Computed values

## gaseous GaOF, name: fluorooxogallium
binary-encounter-Bethe (BEB) theory on G0W0 levels//ωB97X-D3(BJ) results
remark: not checked against measurements
electron kinetic energy at the ionisation cross-section peak (E_peak): 100 eV

## gaseous Ge(NHMe)(NEtMe), name: (ethylmethylamido)(methylamido)germanium
binary-encounter-Bethe (BEB) theory on G0W0 levels//ωB97X-D3(BJ) results
remark: not checked against measurements
electron kinetic energy at the ionisation cross-section peak (E_peak): 70 eV

## gaseous HOCO, name: hydroxyformyl radical
binary-encounter-Bethe (BEB) theory on G0W0 levels//ωB97X-D3(BJ) results
remark: not checked against measurements
electron kinetic energy at the ionisation cross-section peak (E_peak): 96 eV

## gaseous SbEtCl2, name: dichloro(ethyl)antimony
binary-encounter-Bethe (BEB) theory on G0W0 levels//ωB97X-D3(BJ) results
remark: not checked against measurements
electron kinetic energy at the ionisation cross-section peak (E_peak): 66 eV

## gaseous CHFBrI, name: bromofluoroiodomethane
binary-encounter-Bethe (BEB) theory on G0W0 levels//ωB97X-D3(BJ) results
remark: not checked against measurements
electron kinetic energy at the ionisation cross-section peak (E_peak): 67 eV

## gaseous Sb(vinyl)2, name: divinylantimony
binary-encounter-Bethe (BEB) theory on G0W0 levels//ωB97X-D3(BJ) results
remark: not checked against measurements
electron kinetic energy at the ionisation cross-section peak (E_peak): 63 eV

## gaseous BH3(py), name: trihydrido(pyridine)boron
binary-encounter-Bethe (BEB) theory on G0W0 levels//ωB97X-D3(BJ) results
remark: not checked against measurements
electron kinetic energy at the ionisation cross-section peak (E_peak): 72 eV

## gaseous SnCl4(OH2), name: aquatetrachlorotin
binary-encounter-Bethe (BEB) theory on G0W0 levels//ωB97X-D3(BJ) results
remark: not checked against measurements
electron kinetic energy at the ionisation cross-section peak (E_peak): 70 eV